Computed values

CB electrons in AlBa₃P₃ (space group Cmce) was studied in r2SCAN + SOC (remark: The undoped crystal's own electrons and holes change the coefficient by 10 μV/K or more up to 10¹⁸ per cm³ at 900 K, and the second set's often at heavier doping and lower temperature too. Those values hang on the gap, and on giving electrons and holes the same relaxation time. r2SCAN usually makes a gap too narrow. HSE06 gives these bands a gap of 1.31 eV), where its Seebeck coefficient S at T = 900 K and doping concentration 1e+18 cm⁻³ equals -465 uV/K, its Seebeck coefficient S at T = 900 K and doping concentration 1e+19 cm⁻³ equals -412 uV/K, its Seebeck coefficient S at T = 900 K and doping concentration 1e+20 cm⁻³ equals -223 uV/K and its Seebeck coefficient S at T = 900 K and doping concentration 1e+21 cm⁻³ equals -76 uV/K.
Valence-band holes in Cu₂F₈Sr (space group I422) was studied in r2SCAN + SOC (remark: The holes are so heavy that they may hop rather than move in bands, which the calculation assumes), where its Seebeck coefficient S at T = 900 K and doping concentration 1e+18 cm⁻³ equals 871 uV/K, its Seebeck coefficient S at T = 900 K and doping concentration 1e+19 cm⁻³ equals 678 uV/K, its Seebeck coefficient S at T = 900 K and doping concentration 1e+20 cm⁻³ equals 480 uV/K and its Seebeck coefficient S at T = 900 K and doping concentration 1e+21 cm⁻³ equals 281 uV/K.
Within r2SCAN + SOC, valence-band holes in CdO₄Pd₃ (space group Pm3̄n) (remark: The undoped crystal's own electrons and holes change the coefficient by 10 μV/K or more up to 10²⁰ per cm³ at 300 K, up to 10²¹ at 600 K and up to 10²¹ at 900 K, and the second set's often at heavier doping and lower temperature too. Those values, of which some even have their sign reversed, hang on the overlap, and on giving electrons and holes the same relaxation time. r2SCAN can close a real gap) is found to have a Seebeck coefficient S at T = 900 K and doping concentration 1e+18 cm⁻³ of 25 uV/K, a Seebeck coefficient S at T = 900 K and doping concentration 1e+19 cm⁻³ of 25 uV/K, a Seebeck coefficient S at T = 900 K and doping concentration 1e+20 cm⁻³ of 32 uV/K and a Seebeck coefficient S at T = 900 K and doping concentration 1e+21 cm⁻³ of 81 uV/K.
Holes in Cd2Ta2O7 (space group Fd-3m) was studied in r2SCAN + SOC, where its Seebeck coefficient S at T = 900 K and doping concentration 1e+18 cm⁻³ equals 845 uV/K, its Seebeck coefficient S at T = 900 K and doping concentration 1e+19 cm⁻³ equals 646 uV/K, its Seebeck coefficient S at T = 900 K and doping concentration 1e+20 cm⁻³ equals 448 uV/K and its Seebeck coefficient S at T = 900 K and doping concentration 1e+21 cm⁻³ equals 248 uV/K.